[r2SCAN with a full core hole] amorphous oxide of In and Zn in the atomic ratio 2:1, O atom (neighbours Zn at 1.88 Å (which has 4 O), Zn at 2.01 Å (5 O), In at 2.12 Å (6 O); 2.95 Å from the defect) at an O vacancy (charge +2; the missing O was bonded to 2 In and 1 Zn; nearest metals In at 2.1 Å, Zn at 2.4 Å, In at 3.0 Å, Zn at 3.0 Å and In at 3.2 Å), 1 eV broadening, energy scale calibrated to ZnO's measured peak (remark: such values missed their lab check; a learned potential made the glass; includes a lasting rearrangement of the glass): O K-edge absorption onset at a cross section of 0.25 Mb = 531.04 eV, center of gravity of the O K-edge absorption from 528 to 548 eV = 538.51 eV, O K-edge XANES peak energy (peak 1 of 3) = 534.0 eV, position of the 2nd of 3 oxygen K-edge absorption peaks = 539.3 eV, oxygen K-edge NEXAFS peak position (3rd peak out of 3) = 544.8 eV
[LAK with a full core hole on r2SCAN geometries] a-In–Ga–Zn–O with cation ratio In:Ga:Zn = 2:3:1, O atom (neighbours Zn at 1.88 Å (which has 4 O), In at 2.07 Å (5 O), In at 2.09 Å (6 O)), defect-free, quenched sample 4, 1 eV broadening, energy scale calibrated to ZnO's measured peak (remark: such values missed their lab check; a learned potential made the glass): O K-edge absorption onset at a cross section of 0.25 Mb = 531.42 eV, center of gravity of the O K-edge absorption from 528 to 548 eV = 538.47 eV, O K-edge XANES peak energy (peak 1 of 4) = 533.4 eV, position of the 2nd of 4 oxygen K-edge absorption peaks = 536.6 eV, oxygen K-edge NEXAFS peak position (3rd peak out of 4) = 540.5 eV, O K-edge NEXAFS peak position (4th of 4) = 543.6 eV
[r2SCAN with a full core hole] amorphous InGaZnO4 of low density (5.53 g/cm³), O atom (of those within 4 Å) whose 1s level changes most at an O vacancy (charge 0) (remark: such values missed their lab check; a learned potential made the glass; some sites may ionize in a larger cell; some sites include a lasting rearrangement of the glass): mean O K-edge absorption onset over 32 sites (cross-section threshold 0.25 Mb, 1 eV broadening, calibrated to the measured ZnO peak) = 531.89 eV, onset energy E_onset of the O K absorption edge at 0.25 Mb (smallest of 32 site values, 1 eV broadening, calibrated against the measured ZnO peak) = 530.92 eV, maximum O K-edge absorption onset over 32 sites (cross-section threshold 0.25 Mb, 1 eV broadening, calibrated to the measured ZnO peak) = 532.77 eV, site-to-site variation in the oxygen K-edge onset (1σ, 32 sites) = 0.50 eV, photon energy at which the O K-edge cross-section first reaches 0.25 Mb, averaged over the 5 sites bonded to 2 Ga and 1 Zn (1 eV broadening, calibrated to the measured ZnO peak) = 532.36 eV, photon energy at which the O K-edge cross-section first reaches 0.25 Mb, averaged over the 5 sites bonded to 2 In and 1 Ga (1 eV broadening, calibrated to the measured ZnO peak) = 531.51 eV
[LAK with a full core hole on r2SCAN geometries] amorphous In-Ga-Zn oxide (In:Ga:Zn = 1:1:4), O atom (neighbours Zn at 2.00 Å (which has 4 O), Zn at 2.09 Å (4 O), In at 2.11 Å (5 O), In at 2.20 Å (6 O)), defect-free, quenched sample 6, 1 eV broadening, energy scale calibrated to ZnO's measured peak (remark: such values missed their lab check; a learned potential made the glass): O K-edge absorption onset at a cross section of 0.25 Mb = 531.81 eV, center of gravity of the O K-edge absorption from 528 to 548 eV = 538.33 eV, O K-edge XANES peak energy (peak 1 of 3) = 533.2 eV, position of the 2nd of 3 oxygen K-edge absorption peaks = 535.9 eV, oxygen K-edge NEXAFS peak position (3rd peak out of 3) = 540.5 eV
[LAK with a full core hole on r2SCAN geometries] a-In–Ga–Zn–O with cation ratio In:Ga:Zn = 1:2:1, O atom (neighbours Ga at 1.88 Å (which has 4 O), In at 2.07 Å (4 O), Zn at 2.09 Å (4 O), Ga at 2.11 Å (5 O); 2.47 Å from the defect) at an O vacancy (charge +2; the missing O was bonded to 2 In, 1 Ga and 1 Zn; nearest metals Ga at 2.1 Å, In at 2.3 Å, Zn at 2.6 Å, In at 3.1 Å and Zn at 3.3 Å), 1 eV broadening, energy scale calibrated to ZnO's measured peak (remark: such values missed their lab check; a learned potential made the glass): O K-edge absorption onset at a cross section of 0.25 Mb = 532.02 eV, center of gravity of the O K-edge absorption from 528 to 548 eV = 538.59 eV, O K-edge XANES peak energy (peak 1 of 3) = 535.4 eV, position of the 2nd of 3 oxygen K-edge absorption peaks = 541.0 eV, oxygen K-edge NEXAFS peak position (3rd peak out of 3) = 545.5 eV
[r2SCAN with a full core hole] amorphous oxide of In and Ga in the atomic ratio 1:5, O atom (neighbours Ga at 1.95 Å (which has 5 O), In at 2.08 Å (5 O), In at 2.09 Å (6 O), Ga at 2.27 Å (5 O)), defect-free, quenched sample 1, 1 eV broadening, energy scale calibrated to ZnO's measured peak (remark: such values missed their lab check; a learned potential made the glass): O K-edge absorption onset at a cross section of 0.25 Mb = 532.01 eV, center of gravity of the O K-edge absorption from 528 to 548 eV = 538.75 eV, O K-edge XANES peak energy (peak 1 of 3) = 534.0 eV, position of the 2nd of 3 oxygen K-edge absorption peaks = 538.6 eV, oxygen K-edge NEXAFS peak position (3rd peak out of 3) = 542.4 eV
[r2SCAN with half a core hole] amorphous In-Ga-Zn oxide (In:Ga:Zn = 3:2:1), O atom (neighbours Ga at 1.88 Å (which has 4 O), In at 2.13 Å (6 O), In at 2.26 Å (6 O)), defect-free, quenched sample 5, 1 eV broadening, energy scale calibrated to ZnO's measured peak (remark: such values missed their lab check; a learned potential made the glass): O K-edge absorption onset at a cross section of 0.25 Mb = 531.71 eV, center of gravity of the O K-edge absorption from 528 to 548 eV = 538.17 eV, energy of the sole O K-edge XANES peak = 534.4 eV
[r2SCAN with half a core hole] amorphous In-Zn oxide (In:Zn = 1:2), O atom (neighbours Zn at 1.95 Å (which has 4 O), Zn at 1.97 Å (4 O), In at 2.17 Å (5 O), In at 2.48 Å (6 O)), defect-free, quenched sample 6, 1 eV broadening, energy scale calibrated to ZnO's measured peak (remark: such values missed their lab check; a learned potential made the glass): O K-edge absorption onset at a cross section of 0.25 Mb = 531.07 eV, center of gravity of the O K-edge absorption from 528 to 548 eV = 538.39 eV, O K-edge XANES peak energy (peak 1 of 2) = 534.9 eV, position of the 2nd of 2 oxygen K-edge absorption peaks = 538.0 eV